amorphous SiO₂ with a methylated surface, used as a model of SiOCH, having 2.8 Si-CH₃ and 1.4 OH per square nanometer, reaction OH* + OctPO3H2 → C8H18O3P* + H2O (OctPO3H2 = octylphosphonic acid), 2.90 nm² cell
functional: HSE06-D3(BJ)//r2SCAN+rVV10
remark: r2SCAN+rVV10 missed its lab check on barriers; one patch of a glass that a learned potential made; the slab may have a lower form
E_TS − E_IS, with the adsorbed state as initial state (IS): 0.86 eV
apparent activation energy relative to the separated reactants: -0.75 eV

thermal atomic layer deposition of molybdenum on the Mo(110) surface using sequential pulses of Mo(EtCp)2H2 and H₂, doses: 10 Pa for 2 s then 100 Pa for 10 s, with 5 s purges
functional: a mean-field microkinetic model on RPBE//rev-vdW-DF2 (worse than guessing on published processes)
remark: this model missed its lab check; the precursor already loosens a ligand as it lands; the model has no sink for the precursor's carbon, so any that stays limits growth; no growth of Mo, with solid Mo2C favoured; that may be false, as this functional puts deposition too far uphill; the precursor alone deposits more if its residues can form a compound; a gap in growth may be false, as a full layer can jam in the model
net Mo gain per ALD cycle at a substrate temperature of 300 °C: 0.00 atoms/nm²
net Mo gain per ALD cycle at a substrate temperature of 400 °C: 0.00 atoms/nm²

an isolated pair of neutral Cr and Pb atoms, lowest electronic state found, classical scattering by the repulsive part of the potential, by centre-of-mass energy
functional: scalar-relativistic MP2
remark: not checked against measurements
diffusion cross-section Q⁽¹⁾ at E = 100 eV: 4.90 Å²
diffusion cross-section Q⁽¹⁾ at E = 300 eV: 3.01 Å²
diffusion cross-section Q⁽¹⁾ at E = 1000 eV: 1.65 Å²

gas-phase reaction Al(CH3CH(CH2)CH3)2Cl → Al(CH3CH(CH2)CH3)(CH3)Cl + CH3CHCH2
functional: r2SCAN+rVV10//PBE0-D3(BJ)
remark: the same calculation in ωB97M-V missed its lab check on main-group barriers
activation enthalpy ΔH‡ at 298 K, one step: 125.3 kJ mol⁻¹

zinc-blende GaP in F-43m, vacancy of P next to interstitial H, in its lowest form at each charge
functional: hybrid DFT (HSE06)
remark: not checked against measurements
lowest eigenvalue of the elastic dipole tensor in charge state 0 (positive for lattice expansion): -12.8 eV
median of the three elastic dipole tensor eigenvalues for the defect with charge 0 (positive when the crystal tends to expand): -9.6 eV
elastic dipole tensor, max. principal value (q = 0, > 0 for expansion): 2.3 eV

gas-phase reaction ZrCp(OtBu)3 → ZrCp(OtBu)2 + OtBu
functional: a collision-limit estimate on r2SCAN-D4//PBE0-D3(BJ)
remark: not checked against measurements
upper-limit estimate of log10(k_∞ / s⁻¹) at T = 200 °C: -27.5
upper-limit estimate of log10(k_∞ / s⁻¹) at T = 300 °C: -19.1
upper-limit estimate of log10(k_∞ / s⁻¹) at T = 400 °C: -13.3

hexagonal ZnO (P63mc) with La substituting for 2.78% of the Zn atoms (1.2×10²¹ cm⁻³), periodic array of neutral dopants, at the undoped r2SCAN lattice, no spin-orbit coupling
functional: LAK on r2SCAN geometries
remark: the same calculation in HSE06 missed its lab check
electron optical mass parallel to c for the rigid-band host at equal carrier concentration: 0.458 m_0
optical effective mass perpendicular to the c axis (undoped host, rigid bands, same electron concentration): 0.475 m_0

Hf₀.₅Zr₀.₅O₂:Sc,F (P21/c monoclinic) with 6.25% cation-site Sc and 3.12% anion-site F, stress-free, one quasi-random Hf15Zr15Sc2O62F2 cell
functional: HSE06 on r2SCAN+rVV10 geometries
remark: not checked against measurements
calculated energy gap (counting any defect levels): 5.4 eV

tetragonal (P42/nmc) HfO2 with Ce on 6.25% of the cation sites, stress-free, one quasi-random Hf30Ce2O64 cell
functional: DFT (PBEsol)
min(a_pc, b_pc, c_pc): 5.067 angstrom
intermediate pseudocubic lattice parameter: 5.070 angstrom
long-axis lattice parameter of the pseudocubic cell: 5.182 angstrom

fluorosilicate glass (SiOF) with 7% F (modelled as Si36F8O68), reaction Si-F + HF → Si-F + HF of one molecule with one Si-F bond, at one 1.58 Å bond picked for a low transition state, with the attacked Si bonded to F at 1.58, O at 1.60, O at 1.61 and O at 1.61 Å, and the leaving F to Si at 1.58 Å, the 2nd of 2 such
functional: r2SCAN on r2SCAN+rVV10 geometries
remark: not checked against measurements; the glass is a bond-switching model
energy of the molecular precursor state relative to the gas-phase molecule plus the empty glass: -0.33 eV

clean In₂O₃(111), bixbyite (D5_3) structure, reaction In(tfac)2* + Htfac(g) → In(tfac)3* + H* (on O) (tfac = trifluoroacetylacetonate) at a top In atom (originally bonded to 5 O), 1.78 nm² cell
functional: RPBE//r2SCAN+rVV10
remark: not checked against measurements; a state may be metastable; crowded by its periodic images
reaction energy of the ligand uptake step: 0.24 eV

GeO₂ in non-crystalline form, reaction Ge-O + H2 → Ge-H + H-O of one molecule with one Ge-O bond, at one 1.74 Å bond picked as typical, with the attacked Ge bonded to 4 O, and the leaving O to 2 Ge at an angle of 126° to the bond, with the molecule beside it, before it reacts
functional: r2SCAN+rVV10
remark: a learned potential made the glass
Bader atomic charge Q of the attacked germanium centre: 2.50 e
leaving O Bader charge: -1.25 e
Bader charge of the molecule-derived attacking H: -0.01 e
Bader effective charge of the H atom that undergoes transfer: 0.01 e

amorphous In-Ga-Zn oxide (In:Ga:Zn = 1:3:2), O atom (bonded to 1 In and 2 Zn; 2.91 Å from the defect) at interstitial H (charge -1; as H on metal; nearest metals Zn at 1.7 Å, Zn at 2.1 Å, Ga at 2.5 Å, In at 3.2 Å and Zn at 3.4 Å)
functional: HSE06 on r2SCAN geometries
remark: such values missed their lab check; a learned potential made the glass; usually not the lowest form at this charge
¹⁷O C_Q: 5.74 MHz

Ru_i in amorphous ZrO₂, charge +4, Fermi level at mid-gap, mean over cells' lowest sites
functional: PBEsol on r2SCAN geometries
remark: not checked against measurements; a learned potential made the glass
solution energy relative to bulk Ru: 2.73 eV
dissolution energy with respect to a free Ru atom: -5.04 eV

trigonal Al3 Cu2 in P-3m1, Nᵢ defect
functional: PBEsol + defect scattering theory
remark: not checked against measurements
isotropic average of the dilute-limit defect resistivity per at.%: 22.3 μΩ cm per at.%

N_O defect in a-In-Ga-O (In/Ga = 1/5), at an O site originally bonded to Ga at 1.84 Å, Ga at 1.84 Å, Ga at 1.92 Å
functional: HSE06 (relaxed in HSE06)
remark: a learned potential made the glass; not checked against measurements, and a related check on crystals missed; the RPA puts such levels lower in energy; one site in one model; includes a lasting rearrangement of the glass
(+1/−1) transition level below the conduction band: 1.07 eV

gas-phase reaction MoCl5 + Si(OCH3)(OSiH3)3 → Mo(OSi(OSiH3)3)Cl4 + CH3Cl, second reactant: a molecular model of a methoxy group; surface modeled: silica
functional: transition-state theory with Eckart tunneling on PBE0-D3(BJ)//ωB97X-D3(BJ)
remark: not checked against measurements
common logarithm of the high-pressure limiting rate coefficient in cm³ molecule⁻¹ s⁻¹ at 100 °C: -39.2
common logarithm of the high-pressure limiting rate coefficient in cm³ molecule⁻¹ s⁻¹ at 200 °C: -34.5
common logarithm of the high-pressure limiting rate coefficient in cm³ molecule⁻¹ s⁻¹ at 300 °C: -31.4
common logarithm of the high-pressure limiting rate coefficient in cm³ molecule⁻¹ s⁻¹ at 400 °C: -29.1

ABC-type thermal ALD process for Al₃Ti on Al-terminated Al₃Ti(110) (A = Ti(N(CH₃)₂)4, B = AlI₃, C = H₂), doses: 10 Pa for 2 s then 100 Pa for 10 s then 100 Pa for 10 s, with 5 s purges
functional: a mean-field microkinetic model on rev-vdW-DF2 (worse than guessing on published processes)
remark: this model missed its lab check; the model has no sink for the precursor's carbon, so any that stays limits growth; saturation is unsure, as dense layers rebuild the surface; no growth of Al3Ti, with solid TiC favoured; that may be false, as this functional puts deposition too far uphill; not yet steady
net Al gain per ALD cycle at a substrate temperature of 100 °C: -0.0086 atoms/nm²
net Ti gain per ALD cycle at a substrate temperature of 100 °C: 0.00 atoms/nm²

bare (001) surface of C54-TiSi₂, Cl atom (bonded to Ti of the surface) of reacted ClF3 (split into Cl (on Ti) and 3 × F (on Ti)), coverage 0.64 per nm²
functional: RPBE ΔSCF on r2SCAN+rVV10 geometries
remark: its lab check passed, but had no case like this; the thin slab distorts; the surface is metastable, as it has a lower form; other products may be lower
Cl 2p3/2 BE (vs. E_F, one-point calibration to experiment): 198.01 eV

clean Cu(111) surface, reaction Ru(EtCp)2 → C14H17Ru* + H* (by C-H scission; Ru(EtCp)2 = bis(ethylcyclopentadienyl)ruthenium) at a full inhibitor layer of benzotriazole (bound by benzotriazole → C6H4N3* + ½ H2; 4.7 per nm²), less one molecule per cell,, 1.48 nm² cell, gas at 10 Pa
functional: transition-state theory on optB88-vdW//r2SCAN+rVV10
remark: not checked against measurements; assumes that the H is carried off; the inhibitors move aside, over an unknown barrier; with estimated vibrations
common logarithm of the net per-site reaction rate in s⁻¹ at 150 °C, competition from other reactions ignored: -21.4
common logarithm of the net per-site reaction rate in s⁻¹ at 250 °C, competition from other reactions ignored: -17.4
common logarithm of the net per-site reaction rate in s⁻¹ at 350 °C, competition from other reactions ignored: -14.7

amorphous TiO2 with 4.1 OH per nm², reaction MoCl5 → MoCl4* + Cl* at a full inhibitor layer of bis(dimethylamino)dimethylsilane (bound by SiMe2(NMe2)2 + H* → SiC4H12N* + C2H7N; 2.0 per nm²), 1.46 nm² cell
functional: HSE06-D3(BJ)//r2SCAN+rVV10
remark: not checked against measurements; in the adsorbed product the ligand only bridges to the surface; its electronic state is in doubt; one patch of a glass that a learned potential made
reaction energy from the separated reactants to the adsorbed products: -0.79 eV

gaseous SnH2F2⁺, doublet, cation of: difluorodihydridotin
functional: ωB97X-D3(BJ)
net atomic charge of tin in the Hirshfeld scheme: 1.06 e
least positive Hirshfeld charge at a single H center: 0.08 e
Hirshfeld charge of the most positive hydrogen atom: 0.22 e
Hirshfeld charge on each F atom: -0.19 e
Hirshfeld atomic spin population of tin: 0.19
least positive Hirshfeld spin population of any hydrogen atom: 0.03

clean RuAl(110), C atom (in CO; bonded to O, and to Ru of the surface; one of 2 alike) of reacted dicobalt hexacarbonyl tert-butylacetylene (split into C10H9Co2O4 (on Al and Ru), 2 × CO (on Ru) and H (on Ru)), coverage 1.00 per nm²
functional: PBEsol ΔSCF on r2SCAN+rVV10 geometries
remark: its lab check passed, but had no case like this; other products may be lower
C 1s BE (vs. E_F, one-point calibration to experiment): 285.78 eV

the gas-phase reaction Zr(NMe2)4(NH3) → Zr(NMe2)4 + NH3
functional: a collision-limit estimate on CCSD(T)//PBE0-D3(BJ)
remark: not checked against measurements
upper-limit estimate of log10(k_∞ / s⁻¹) at T = 200 °C: 12.7

InGaZnO4 in P2/m, Si on Ga's site next to a vacancy of In, Ga and Zn ordered in rows, charge -1, spin 1/2, on the In site with 6 O at a mean 2.19 Å, about C1 symmetry, nucleus: Zn with 5 O at 1.96 to 2.18 Å, 2.02 Å from the atom with the most spin
functional: r2SCAN on HSE06 geometries
⁶⁷Zn quadrupolar coupling constant C_Q: 8.24 MHz
integrated spin magnetization in the atom's Voronoi volume: 0.020 electrons

gaseous In(SiH3)2⁻, anion of: bis(silyl)indium
functional: ωB97M-V//ωB97X-D3(BJ)
spin degeneracy of the electronic ground state: 1

CHCHCHCCH* on NiSi(010) (Ni/Si termination, cell with b < a < c)
functional: rev-vdW-DF2
d_min(C–Si), adsorbate C to surface Si: 1.84 angstrom
d_min(C–Ni), adsorbate C to surface Ni: 2.28 angstrom
longest C-H bond length in the adsorbate: 1.12 angstrom
length of the longest C-C bond within the adsorbed species: 1.47 angstrom

bulk HfF4 in C2/c, etch reaction HfF4(s) + 3 Hhfac(g) → HfF(hfac)3(g) + 3 HF(g)
functional: ωB97M-V//r2SCAN+rVV10
remark: only r2SCAN+rVV10 has a lab check's verdict
overall reaction energy, normalised to the number of atoms removed: 2.01 eV

decomposition of surface-bound CH₃C(CH₃)C(CH₃)CH₃ to surface-bound CH₃C(CH₂)C(CH₃)CH₃ and hydrogen adatom on Ru(0001)
functional: RPBE//rev-vdW-DF2
remark: the reactant is unbound in this method, so this means little
E_a from the adsorbed reactant: 0.34 eV

encounter complex of TiBr₄ and (CH₃)₃CNH₂ in the gas-phase protolysis yielding Ti((CH₃)₃CNH)Br₃ and HBr, singlet
functional: ωB97M-V//ωB97X-D3(BJ)
remark: not checked against measurements
298 K enthalpy referenced to the isolated reactants: -62.3 kJ mol⁻¹

reaction Co(tmeda)Cl2* + SiH3* → Co(tmeda)Cl* + SiH3Cl* on Co/Si-terminated CoSi(100), tmeda: tetramethylethylenediamine
functional: RPBE//rev-vdW-DF2
remark: this method puts whole depositions too far uphill
ΔE_r (each adsorbed species calculated separately): 0.11 eV

an isolated pair of neutral P and Nb atoms, lowest electronic state found, head-on collision, by centre-of-mass energy
functional: scalar-relativistic ωB97M-V
remark: not checked against measurements
classical turning point at 1000 eV: 0.527 angstrom
classical turning point at 3000 eV: 0.3549 angstrom